Computed values

compound	case	theory	remark	result
Si–O bond cleavage by aqueous OH⁻ at Si(OH)₂-O in the Si(OH)₂O(SiH₂O) ring (a cluster model of strained SiO₂)	extra explicit H2O: 3, etchant: 1 M, path: second alternative to the lowest found, mechanism: associative	r²SCAN-D4/SMD//B3LYP-D4	this method missed its lab check	Gibbs energy barrier at 25 °C (largest rise from the reactants or any minimum reached first) 36.9 kJ/mol
Si-O bond breaking by H₃PO₄(aq) plus H₃O⁺(aq) in SiO₂ modeled as a Si(OSiH₃)₃-OH cluster	associative reaction path, 1 M etchant as a preformed complex, 3 added explicit waters	r²SCAN-D4/SMD//B3LYP-D4	this method missed its lab check	Gibbs energy barrier at 25 °C (largest rise from the reactants or any minimum reached first) 67.8 kJ/mol; log10 of the Eyring rate per bond in s⁻¹ (25 °C, 1 mol/L of preassociated etchant) 0.9
the aqueous cleavage of the Zr-N bond of ZrF3-NH2 (a cluster model of the oxidised surface of a nitride of Zr) by HCl	3 further explicit waters, etchant at 1 mol/L, its parts already together, a path on which the metal first binds the new group	ωB97M-V/C-PCM//B3LYP-D4	this method missed its lab check; the metal has fewer neighbors than in many solids, so may react far more easily than its film; the metal may hold too few waters; ωB97M-V's barriers on metals are below measured ones	Gibbs energy barrier at 25 °C (largest rise from the reactants or any minimum reached first) 38.0 kJ/mol; log10 of the Eyring rate per bond in s⁻¹ (25 °C, 1 mol/L of preassociated etchant) 6.1
the aqueous cleavage of the Si-P bond of Si(OH)3-PH2 (a cluster model of phosphorus-doped silicon) by HF	3 further explicit waters, etchant at 1 mol/L, an alternative to the lowest path found, direct path with no adduct	PBE0-D3(BJ)/SMD//B3LYP-D4	this method missed its lab check	Gibbs energy barrier at 25 °C (largest rise from the reactants or any minimum reached first) 65.1 kJ/mol
the aqueous oxidation of the Ge-Si bond of GeH(SiH3)2-SiH3 (a cluster model of SiGe) by H2O2 with HF	3 further explicit waters, etchant at 1 mol/L, its parts already together, multistep oxidation	PBE0-D3(BJ)/SMD//B3LYP-D4	this method missed its lab check; ωB97M-V's barriers for Ge and SiGe are far above those from measured etch rates	Gibbs energy barrier at 25 °C (largest rise from the reactants or any minimum reached first) 113.3 kJ/mol; log10 of the Eyring rate per bond in s⁻¹ (25 °C, 1 mol/L of preassociated etchant) -7.0
Ge-Ge bond cleavage by F⁻ in the germanium cluster model Ge(GeH₃)(OH)₂-GeH₃ in water	no further explicit waters, etchant at 1 mol/L, associative path	PBE0-D3(BJ)/SMD//B3LYP-D4	this method missed its lab check; with so few waters the barrier may be far off; ωB97M-V's barriers for Ge and SiGe are far above those from measured etch rates	Gibbs energy barrier at 25 °C (largest rise from the reactants or any minimum reached first) 68.9 kJ/mol; log10 of the Eyring rate per bond in s⁻¹ (25 °C, 1 mol/L of etchant) 0.7
HF attack on a Si(OH)₂F-OSiH₃ cluster representing SiO₂ with Si–O bond rupture in aqueous medium	1 M etchant, 6 more waters treated explicitly, associative channel	r²SCAN-D4/SMD//B3LYP-D4	this method missed its lab check	Gibbs energy barrier at 25 °C (largest rise from the reactants or any minimum reached first) 32.4 kJ/mol; log10 of the Eyring rate per bond in s⁻¹ (25 °C, 1 mol/L of etchant) 7.1
hydrolysis of the W–O bond in the WO₃ cluster model WO₂(OH)-OWO₂OH by H2O in aqueous solution	hydrolyzed in pure water, 2 more waters included explicitly	ωB97M-V/SMD//B3LYP-D4	this method missed its lab check; rough, as its top isn't a saddle; the metal has fewer neighbors than in many solids, so may react far more easily than its film; the metal may hold too few waters; ωB97M-V's barriers on metals are below measured ones; forms with a further bridge, which can be much lower, were left out	Gibbs energy barrier at 25 °C (largest rise from the reactants or any minimum reached first) 24.0 kJ/mol; log10 of the Eyring rate per bond in s⁻¹ (25 °C, in pure water) 8.6
HF attack on a SiF₃-Ge(SiH₃)₃ cluster representing SiGe with Si–Ge bond rupture in aqueous medium	1 M etchant, 3 more waters treated explicitly, associative channel	r²SCAN-D4/SMD//B3LYP-D4	this method missed its lab check; B3LYP-D4 and ωB97M-V disagree, so the saddle may be misplaced; ωB97M-V's barriers for Ge and SiGe are far above those from measured etch rates	Gibbs energy barrier at 25 °C (largest rise from the reactants or any minimum reached first) 55.1 kJ/mol; log10 of the Eyring rate per bond in s⁻¹ (25 °C, 1 mol/L of etchant) 3.1
Ga-N bond breaking by HF(aq) plus H₃O⁺(aq) in GaN modeled as a Ga(NH₂)₂(NH₃)-NHGa(NH₂)₂(NH₃) cluster	1 M pre-complexed etchant, +3 explicit H2O, new metal-ligand bond forms first	ωB97M-V/SMD//B3LYP-D4	this method missed its lab check; the metal has fewer neighbors than in many solids, so may react far more easily than its film; the metal may hold too few waters; ωB97M-V's barriers on metals are below measured ones; forms with a further bridge, which can be much lower, were left out	Gibbs energy barrier at 25 °C (largest rise from the reactants or any minimum reached first) 67.0 kJ/mol; log10 of the Eyring rate per bond in s⁻¹ (25 °C, 1 mol/L of preassociated etchant) 1.0
the aqueous cleavage of the B-O bond of B(OH)2-OSi(OH)3 (a cluster model of borosilicate glass) by water	2 further explicit waters, in pure water, associative path	DLPNO-CCSD(T)/CBS//B3LYP-D4 plus ωB97M-V/SMD solvation	this method missed its lab check	Gibbs energy barrier at 25 °C (largest rise from the reactants or any minimum reached first) 83.5 kJ/mol; log10 of the Eyring rate per bond in s⁻¹ (25 °C, in pure water) -1.8
aqueous cleavage of the Ge-Ge bond of Ge(OGeH3)(GeH3)2-GeH3 (a cluster model of germanium under its native oxide) by HF	direct mechanism with no adduct intermediate, 3 additional explicit waters, etchant concentration 1 mol/L	ωB97M-V/C-PCM//B3LYP-D4	this method missed its lab check; ωB97M-V's barriers for Ge and SiGe are far above those from measured etch rates	Gibbs energy barrier at 25 °C (largest rise from the reactants or any minimum reached first) 159.5 kJ/mol; log10 of the Eyring rate per bond in s⁻¹ (25 °C, 1 mol/L of etchant) -15.1
the aqueous cleavage of the Sc-N bond of Sc(OH)F(H2O)-NHSc(OH)2(H2O) (a cluster model of ScN) by OH⁻	3 further explicit waters, etchant at 1 mol/L, hydrolysis	PBE0-D3(BJ)/SMD//B3LYP-D4	this method missed its lab check; the metal has fewer neighbors than in many solids, so may react far more easily than its film; the metal may hold too few waters; ωB97M-V's barriers on metals are below measured ones; forms with a further bridge, which can be much lower, were left out	Gibbs energy barrier at 25 °C (largest rise from the reactants or any minimum reached first) 48.6 kJ/mol; log10 of the Eyring rate per bond in s⁻¹ (25 °C, 1 mol/L of etchant) 4.3
the aqueous cleavage of the Si-Sb bond of SiF3-SbH2 (a cluster model of antimony-doped silicon) by water	3 further explicit waters, in pure water, associative path	LC-ωPBE-D3(BJ)/SMD//B3LYP-D4	this method missed its lab check	Gibbs energy barrier at 25 °C (largest rise from the reactants or any minimum reached first) 59.6 kJ/mol; log10 of the Eyring rate per bond in s⁻¹ (25 °C, in pure water) 2.4
wet-etch reaction in which HF in water breaks the Si-Si bond of silicon modeled as a SiH₂(SiH₃)-SiH₃ cluster	1 explicit waters beyond the reactants, c(etchant) = 1 mol/L, associative	LC-ωPBE-D3(BJ)/SMD//B3LYP-D4	this method missed its lab check	Gibbs energy barrier at 25 °C (largest rise from the reactants or any minimum reached first) 162.5 kJ/mol; log10 of the Eyring rate per bond in s⁻¹ (25 °C, 1 mol/L of etchant) -15.7
Y–O bond rupture upon HF₂⁻ attack on the Y-silicate model compound Y(OH)₂(H₂O)-OSi(OH)₃ in aqueous media	1 M etchant, 3 more waters treated explicitly, bond from the metal to the incoming group forms first	LC-ωPBE-D3(BJ)/SMD//B3LYP-D4	this method missed its lab check; the metal has fewer neighbors than in many solids, so may react far more easily than its film; the metal may hold too few waters; ωB97M-V's barriers on metals are below measured ones; forms with a further bridge, which can be much lower, were left out	Gibbs energy barrier at 25 °C (largest rise from the reactants or any minimum reached first) 32.3 kJ/mol; log10 of the Eyring rate per bond in s⁻¹ (25 °C, 1 mol/L of etchant) 7.1
the aqueous cleavage of the Si-O bond of Si(OH)3-OSi(OSiH3)3 (a cluster model of SiO2) by H3PO4	3 further explicit waters, etchant at 1 mol/L, an alternative to the lowest path found, associative path	LC-ωPBE-D3(BJ)/SMD//B3LYP-D4	this method missed its lab check	Gibbs energy barrier at 25 °C (largest rise from the reactants or any minimum reached first) 67.6 kJ/mol
acid hydrolysis of the Ge–Si bond in the SiGe cluster model GeH₃-SiH₃ by aqueous H₃O⁺	3 further explicit H2O molecules, [etchant] 1 M, other than the lowest path found, dissociative pathway	PBE0-D3(BJ)/SMD//B3LYP-D4	this method missed its lab check; rough, as a constrained structure stands in for a saddle; ωB97M-V's barriers for Ge and SiGe are far above those from measured etch rates	Gibbs energy barrier at 25 °C (largest rise from the reactants or any minimum reached first) 202.4 kJ/mol
breaking of the B-O bond in [B(OH)₃-OSiH₃]⁻ by HF in aqueous solution, with the anion as a cluster model of borosilicate glass	3 extra explicit H2O, [etchant] = 1 M, dissociative mechanism	r²SCAN-D4/SMD//B3LYP-D4	this method missed its lab check	Gibbs energy barrier at 25 °C (largest rise from the reactants or any minimum reached first) 36.7 kJ/mol; log10 of the Eyring rate per bond in s⁻¹ (25 °C, 1 mol/L of etchant) 6.4
aqueous oxidation of the Si-Si bond of SiF3-SiH2PH2 (a cluster model of phosphorus-doped silicon) by H2O2	3 extra explicit H2O, [etchant] = 1 M, multistep oxidation pathway	ωB97M-V/C-PCM//B3LYP-D4	this method missed its lab check	Gibbs energy barrier at 25 °C (largest rise from the reactants or any minimum reached first) 66.7 kJ/mol; log10 of the Eyring rate per bond in s⁻¹ (25 °C, 1 mol/L of etchant) 1.1
aqueous cleavage of the Si-Sb bond of Si(OH)3-SbH2 (a cluster model of antimony-doped silicon) by water	in neat water with 3 additional explicit waters, associative route	ωB97M-V/SMD//B3LYP-D4	this method missed its lab check	Gibbs energy barrier at 25 °C (largest rise from the reactants or any minimum reached first) 60.5 kJ/mol; log10 of the Eyring rate per bond in s⁻¹ (25 °C, in pure water) 2.2
the aqueous cleavage of the Zn-S bond of Zn(OH)(H2O)2-SH (a cluster model of ZnS) by HCl	3 further explicit waters, etchant at 1 mol/L, its parts already together, an alternative to the lowest path found, a path on which the metal first binds the new group	LC-ωPBE-D3(BJ)/SMD//B3LYP-D4	this method missed its lab check; the metal has fewer neighbors than in many solids, so may react far more easily than its film; the metal may hold too few waters; ωB97M-V's barriers on metals are below measured ones	Gibbs energy barrier at 25 °C (largest rise from the reactants or any minimum reached first) 68.7 kJ/mol
aqueous cleavage of the Ti-N bond of Ti(NH2)3-NHTi(NH2)3 (a cluster model of a nitrogen-rich nitride of Ti) by HF2⁻	+3 explicit H₂O, c(etchant) = 1 mol/L, metal first coordinates the entering group, alternative to the most favorable path found	LC-ωPBE-D3(BJ)/SMD//B3LYP-D4	this method missed its lab check; the metal has fewer neighbors than in many solids, so may react far more easily than its film; the metal may hold too few waters; ωB97M-V's barriers on metals are below measured ones; forms with a further bridge, which can be much lower, were left out	Gibbs energy barrier at 25 °C (largest rise from the reactants or any minimum reached first) 61.1 kJ/mol
acid hydrolysis of the In–As bond in the InAs cluster model In(OH)₂(H₂O)-AsH₂ by aqueous H₃O⁺	explicit solvation by 4 extra waters, 1 molar etchant, hydrolytic mechanism	ωB97M-V/C-PCM//B3LYP-D4	this method missed its lab check; the metal has fewer neighbors than in many solids, so may react far more easily than its film; the metal may hold too few waters; ωB97M-V's barriers on metals are below measured ones	Gibbs energy barrier at 25 °C (largest rise from the reactants or any minimum reached first) 113.0 kJ/mol; log10 of the Eyring rate per bond in s⁻¹ (25 °C, 1 mol/L of etchant) -7.0